DFT results

## Rb2LaCeTe4 (P2/m)
r2SCAN+rVV10 results
⟨q_Bader⟩(Rb): 0.78 e
⟨q_Bader⟩(La): 1.77 e
⟨q_Bader⟩(Ce): 1.73 e
⟨q_Bader⟩(Te): -1.26 e

## NaTl2F7 (R-3m)
DFT (r2SCAN) results
⟨q_Bader⟩(Na): 0.92 e
⟨q_Bader⟩(Tl): 1.99 e
⟨q_Bader⟩(F): -0.70 e

## MgV4GaC2 (P-6m2)
DFT (r2SCAN) results
⟨q_Bader⟩(V): 0.77 e
⟨q_Bader⟩(Ga): -0.66 e
⟨q_Bader⟩(C): -1.86 e

## Ba2Gd(BO3)2Cl (P2_1/m)
DFT (r2SCAN) results
⟨q_Bader⟩(Ba): 1.63 e
⟨q_Bader⟩(Gd): 2.23 e
⟨q_Bader⟩(B): 2.40 e
⟨q_Bader⟩(O): -1.58 e
⟨q_Bader⟩(Cl): -0.83 e

## K2SrHgCl6 (R3)
r2SCAN+rVV10 results
⟨q_Bader⟩(K): 0.87 e
⟨q_Bader⟩(Sr): 1.62 e
⟨q_Bader⟩(Hg): 0.99 e
⟨q_Bader⟩(Cl): -0.73 e

## Sc8IrIn3 (P6_3mc)
DFT (r2SCAN) results
⟨q_Bader⟩(Sc): 1.36 e
⟨q_Bader⟩(Ir): -3.67 e
⟨q_Bader⟩(In): -2.40 e

## Sc3Ni4Zn (R-3m)
DFT (r2SCAN) results
⟨q_Bader⟩(Sc): 1.49 e
⟨q_Bader⟩(Ni): -1.10 e
⟨q_Bader⟩(Zn): -0.07 e

## NiPt5Se12 (C2/m)
r2SCAN+rVV10 results
⟨q_Bader⟩(Ni): 0.52 e
⟨q_Bader⟩(Pt): 0.17 e
⟨q_Bader⟩(Se): -0.11 e

## EuTc(PO4)2 (C2/m)
DFT (r2SCAN) results
⟨q_Bader⟩(Eu): 1.93 e
⟨q_Bader⟩(Tc): 2.15 e
⟨q_Bader⟩(P): 3.88 e
⟨q_Bader⟩(O): -1.48 e

## Rb2CaPbBi2 (Ibam)
r2SCAN+rVV10 results
⟨q_Bader⟩(Rb): 0.73 e
⟨q_Bader⟩(Ca): 1.34 e
⟨q_Bader⟩(Pb): 0.10 e
⟨q_Bader⟩(Bi): -1.45 e

## BiCrO3 (C2/c)
r2SCAN+U results
⟨q_Bader⟩(Bi): 1.94 e
⟨q_Bader⟩(Cr): 1.88 e
⟨q_Bader⟩(O): -1.27 e

## AgV2F12 (P-1)
r2SCAN+rVV10 results
⟨q_Bader⟩(Ag): 1.37 e
⟨q_Bader⟩(V): 2.62 e
⟨q_Bader⟩(F): -0.55 e

## CsMgScTe3 (Cmcm)
r2SCAN+rVV10 results
⟨q_Bader⟩(Cs): 0.78 e
⟨q_Bader⟩(Mg): 1.60 e
⟨q_Bader⟩(Sc): 1.72 e
⟨q_Bader⟩(Te): -1.37 e

## TiTaB (Cmcm)
DFT (r2SCAN) results
⟨q_Bader⟩(Ti): 0.75 e
⟨q_Bader⟩(Ta): 0.42 e
⟨q_Bader⟩(B): -1.17 e

## BaMg2RhIn (P4/mmm)
DFT (r2SCAN) results
⟨q_Bader⟩(Ba): 1.07 e
⟨q_Bader⟩(Mg): 1.22 e
⟨q_Bader⟩(Rh): -3.20 e
⟨q_Bader⟩(In): -0.33 e

## NaMgVCl6 (P-31c)
r2SCAN+U results
⟨q_Bader⟩(Na): 0.90 e
⟨q_Bader⟩(Mg): 1.74 e
⟨q_Bader⟩(V): 1.80 e
⟨q_Bader⟩(Cl): -0.74 e